DFT results

formula & symmetry & system & observed & functional & E_f [eV atom⁻¹] \\
\hline
orthorhombic YCoGe2 & Cmcm & - & - & r2SCAN & -0.61 \\
tetragonal MgNi2F6 & P42/mnm & - & - & r2SCAN & -2.78 \\
tetragonal KLa2MnS5 & I4/mcm & - & - & r2SCAN & -1.87 \\
rhombohedral Tl4Te3S8 & R32 & - & - & PBE & -0.11 \\
rhombohedral Li3In & R-3m & - & - & PBE & -0.26 \\
orthorhombic potassium germyl & Pnma & - & - & r2SCAN & -0.18 \\
cubic EuCrO3 & Pm-3m & - & - & PBE & -2.49 \\
As2Te3 & Cm & - & As2Te3 (C2/m): formation enthalpy -37.656 kJ/mol (298.15 K) & rev-vdW-DF2 & 0.05 \\
monoclinic BaFeAlO4 & C2 & - & - & r2SCAN+U & -2.76 \\
monoclinic sodium triborate & P21 & - & Na2B6O10 (phase not stated): formation enthalpy -1094.7 kcal/mol (polycrystal, 298 K, solution calorimetry) & PBE & -2.36 \\
hexagonal KPtSe & P-6m2 & - & - & r2SCAN & -0.67 \\
monoclinic LiScTiO4 & C2 & - & - & r2SCANh & -3.29 \\
hexagonal rubidium zirconate & P-62m & - & - & r2SCAN+rVV10 & -2.57 \\
monoclinic LaNiBi2 & P21/m & - & - & r2SCAN & -0.63 \\
tetragonal ordered Ti3In0.5Al0.5N & P4/mmm & - & - & r2SCAN & -1.00 \\
tetragonal Ta2MoB2 & P4/mbm & - & - & PBE & -0.71 \\
monoclinic ordered LiFeTe0.5Se1.5 & C2 & - & - & r2SCAN & -0.71 \\
monoclinic bismuth trioxide & - & no spin & Bi2O3 (P21/c): formation enthalpy -1.183 eV/atom (298 K) & r2SCAN & -1.25 \\
trigonal Ca2ThSi6 & P-3m1 & - & - & r2SCAN & -0.44 \\
Mg3(BO3)(OH)3 & P63/m & - & - & r2SCAN & -2.29 \\
orthorhombic Rb4CuO2Br2 & Ibam & - & - & r2SCAN+rVV10 & -1.49 \\
monoclinic LiCrMoO4 & C2/c & - & - & r2SCAN+U & -2.20 \\
tetragonal Rb3RhO4 & I4/mmm & - & - & r2SCAN & -1.19 \\
tetragonal LiFeI4 & P-42c & - & - & r2SCAN+U & -0.64 \\
tetragonal BaPd2Ge2 & I4/mmm & - & - & r2SCAN & -0.69 \\
SnNb5Se8 & C2/m & - & - & r2SCAN & -0.85 \\
trigonal BaSn(SO4)2 & P-3 & no spin & - & PBE & -1.76 \\
Gd2ScSi2 & P4/mbm & - & - & r2SCAN & -0.79 \\
monoclinic LiCuGa2Se4 & Pc & - & - & r2SCAN+rVV10 & -0.79 \\
cubic CsRuCl3 & Pm-3m & - & - & r2SCAN+rVV10 & -1.21 \\
LiMg6CrO8 & P4/mmm & - & - & r2SCAN+U & -2.85 \\
ThCr2Si2-type LaCo2P2 & I4/mmm & - & - & r2SCAN & -1.01 \\